DFT results

[DD-PBE0 on HSE06 geometries] θ-Al2O3 in C2/m, Mg on Al's site next to interstitial H, charge -1, spin 1/2, on the Al site with 6 O at a mean 1.93 Å, about C1 symmetry (remark: this charge is never the stable one): total spin-up minus spin-down population of the Al atoms = 0.09 electrons, total spin-up minus spin-down population of the H atoms = 0.51 electrons, total spin-up minus spin-down population of the Mg atoms = 0.00 electrons, total spin-up minus spin-down population of the O atoms = 0.40 electrons
[r2SCAN+rVV10] bare amorphous HfO2, O atom (in C2H3O2; bonded to C, and to Hf of the surface) of reacted acetic acid (split into C2H3O2 (on Hf) and H (on O)), coverage 0.84 per nm² (remark: one small patch, and a learned potential made the glass; other products may be lower): d(O–C) = 1.31 Å, adsorbate–surface O–Hf bond length = 2.01 Å, vertical distance above the highest heavy atom of the adsorbate-free surface = 0.2 Å
[one-shot HSE06 on r2SCAN+rVV10 orbitals and geometries] a free-standing (001) film of 2 cation layers cut from antipolar orthorhombic (Pbca) ZrO2, indexed on a 10.1 × 5.3 × 5.1 Å cell, bare (remark: not checked against measurements; the film left that phase as it relaxed, and what it became depends on the search; the k-mesh can miss a band edge): computed bandgap (counting any surface states) = 6.2 eV
[transition-state theory on rev-vdW-DF2//r2SCAN+rVV10] hydroxylated (101) surface of α-cristobalite SiO2, 4.9 OH nm⁻², all single silanols, reaction O-VOCl2* + H2O + H2O → O-VOCl(OH)* + HCl + H2O (co-reactant's ligand exchange; following O-H* + VOCl3 → O-VOCl2* + HCl; the grafted V is bonded to one O of the surface), 1.63 nm² simulation cell (remark: r2SCAN+rVV10 missed its lab check on barriers; the products lie above the transition state): log₁₀ of the first-order rate constant for reaction from the adsorbed state, in s⁻¹, at 100 °C = 7.1, log₁₀ of the first-order rate constant for reaction from the adsorbed state, in s⁻¹, at 200 °C = 8.4, log₁₀ of the first-order rate constant for reaction from the adsorbed state, in s⁻¹, at 300 °C = 9.2, log₁₀ of the first-order rate constant for reaction from the adsorbed state, in s⁻¹, at 400 °C = 9.8